Formula & Case & Theory & Remark & Nuclear quadrupole coupling constant C_Q of ²H [MHz] & Asymmetry parameter η of the electric field gradient tensor \\
\hline
amorphous InGaZnO$_4$ generated with a cooling rate of 3 K/ps & H atom (of a hydroxyl; nearest O at 0.983 and 1.95 Å; its O has Ga at 1.84 Å (which has 4 O), Zn at 2.02 Å (5 O)) at interstitial H (charge +1; as a hydroxyl; nearest metals Ga at 2.4 Å, Zn at 2.5 Å, In at 2.9 Å, Zn at 3.0 Å and Ga at 3.3 Å) & DFT-r2SCAN & such values missed their lab check, which had only other elements; a learned potential made the glass & 0.238 & 0.10 \\
amorphous InGaZnO_x (In/Ga/Zn molar ratio 3/1/2) & H atom (neighbours Ga at 1.66 Å (which has 4 O), Zn at 1.70 Å (4 O); nearest O at 2.46 and 2.56 Å) at an O vacancy holding two H (charge 0; as two H on metals; the missing O was bonded to 2 In, 1 Ga and 1 Zn; nearest metals In at 2.0 Å, In at 2.2 Å, Ga at 2.3 Å, Zn at 2.8 Å and Ga at 3.3 Å) & HSE06 on r2SCAN geometries & such values missed their lab check, which had only other elements; a learned potential made the glass; includes a lasting rearrangement of the glass & 0.088 & 0.15 \\
amorphous InGaO_x (In/Ga = 1/1) & H atom (neighbours In at 1.80 Å (which has 5 O); nearest O at 2.58 and 2.70 Å; H at 1.87 Å) at two interstitial H from a split H2 (charge 0; as one H on metal and a hydroxyl; the metals nearest to either H are In at 1.8 Å, Ga at 2.3 Å, In at 2.7 Å, In at 2.7 Å and In at 2.8 Å) & LAK on r2SCAN geometries & such values missed their lab check, which had only other elements; a learned potential made the glass & 0.045 & 0.11 \\
amorphous InGaO_x (In/Ga = 1/5) & H atom (of a hydroxyl; nearest O at 0.992 and 1.77 Å; its O has Ga at 1.91 Å (which has 4 O), Ga at 1.95 Å (5 O)) at interstitial H (charge +1; as a hydroxyl; nearest metals Ga at 2.3 Å, Ga at 2.5 Å, Ga at 2.6 Å, Ga at 2.7 Å and Ga at 2.9 Å) & HSE06 on r2SCAN geometries & such values missed their lab check, which had only other elements; a learned potential made the glass & 0.213 & 0.08 \\
amorphous InGaZnO_x (In/Ga/Zn molar ratio 1/4/1) & H atom (neighbours Zn at 1.62 Å (which has 3 O), Ga at 1.68 Å (4 O); nearest O at 2.56 and 2.56 Å) at an O vacancy holding one H (charge +1; as H on metal; the missing O was bonded to 2 Ga and 1 Zn; nearest metals Zn at 1.6 Å, Ga at 1.7 Å, Ga at 3.1 Å, Ga at 3.1 Å and Ga at 3.3 Å) & DFT-r2SCAN & such values missed their lab check, which had only other elements; a learned potential made the glass & 0.110 & 0.02 \\
amorphous InZnO_x (In/Zn = 5/1) & H atom (neighbours Zn at 1.69 Å (which has 3 O), In at 1.98 Å (5 O); nearest O at 2.57 and 2.60 Å) at interstitial H (charge -1; as H on metal; nearest metals Zn at 1.7 Å, In at 2.0 Å, Zn at 2.5 Å, Zn at 3.2 Å and In at 3.3 Å) & LAK on r2SCAN geometries & such values missed their lab check, which had only other elements; a learned potential made the glass; usually not the lowest form at this charge & 0.038 & 0.86 \\
amorphous In-Zn oxide (In:Zn = 1:5) & H atom (of a hydroxyl; nearest O at 0.986 and 1.80 Å; its O has Zn at 2.02 Å (which has 4 O), In at 2.21 Å (6 O), In at 2.42 Å (5 O)) at interstitial H (charge -1; as a hydroxyl; nearest metals Zn at 2.5 Å, Zn at 2.5 Å, Zn at 2.6 Å, Zn at 2.7 Å and In at 2.9 Å) & HSE06 on r2SCAN geometries & such values missed their lab check, which had only other elements; a learned potential made the glass; it may ionize in a larger cell; metals trap two of the electrons, and in HSE06 such forms are almost never as stable as charge +1; includes a lasting rearrangement of the glass & 0.234 & 0.03 \\
amorphous InGaZnO_x (In/Ga/Zn molar ratio 10/1/1) & H atom (neighbours In at 1.84 Å (which has 5 O), In at 2.24 Å (4 O); nearest O at 2.68 and 2.77 Å) at an O vacancy holding one H (charge -1; as H on metal; the missing O was bonded to 3 In; nearest metals In at 1.8 Å, In at 2.2 Å, In at 2.2 Å, In at 2.9 Å and In at 3.6 Å) & DFT-r2SCAN & such values missed their lab check, which had only other elements; a learned potential made the glass; it may ionize in a larger cell; metals trap two of the electrons, and in HSE06 such forms are almost never as stable as charge +1 & 0.039 & 0.48 \\
amorphous GaZnO_x (Ga/Zn = 1/1) & H atom (neighbours Ga at 1.55 Å (which has 3 O); nearest O at 2.68 and 2.71 Å) at interstitial H (charge -1; as H on metal; nearest metals Ga at 1.6 Å, Ga at 2.5 Å, Zn at 2.7 Å, Ga at 2.8 Å and Zn at 3.0 Å) & LAK on r2SCAN geometries & such values missed their lab check, which had only other elements; a learned potential made the glass; usually not the lowest form at this charge; includes a lasting rearrangement of the glass & 0.081 & 0.05 \\
amorphous InGaZnO_x (In/Ga/Zn molar ratio 2/3/1) & H atom (of a hydroxyl; nearest O at 0.971 and 2.47 Å; its O has Zn at 2.23 Å (which has 5 O), Ga at 2.32 Å (5 O), In at 2.39 Å (6 O), In at 2.45 Å (6 O)) at an O vacancy holding two H (charge +2; as one H on metal and a hydroxyl; the missing O was bonded to 1 In and 2 Ga; nearest metals Ga at 1.9 Å, In at 2.1 Å, Ga at 2.5 Å, In at 3.1 Å and Ga at 3.5 Å) & LAK on r2SCAN geometries & such values missed their lab check, which had only other elements; a learned potential made the glass & 0.287 & 0.01 \\
amorphous In-Ga oxide (In:Ga = 3:1) & H atom (of a hydroxyl; nearest O at 0.981 and 1.97 Å; its O has In at 2.29 Å (which has 6 O), In at 2.40 Å (6 O), In at 2.44 Å (6 O)) at interstitial H (charge +1; as a hydroxyl; nearest metals In at 2.5 Å, In at 2.7 Å, In at 2.9 Å, In at 3.2 Å and In at 3.3 Å) & LAK on r2SCAN geometries & such values missed their lab check, which had only other elements; a learned potential made the glass & 0.250 & 0.07 \\
amorphous InZnO_x (In/Zn = 1/3) & H atom (of a hydroxyl; nearest O at 0.969 and 2.34 Å; its O has Zn at 2.12 Å (which has 4 O), In at 2.21 Å (6 O), In at 2.27 Å (4 O)) at an O vacancy holding two H (charge +2; as one H on metal and a hydroxyl; the missing O was bonded to 1 In and 3 Zn; nearest metals In at 1.9 Å, Zn at 2.2 Å, Zn at 2.2 Å, Zn at 2.3 Å and In at 3.3 Å) & HSE06 on r2SCAN geometries & such values missed their lab check, which had only other elements; a learned potential made the glass & 0.293 & 0.03 \\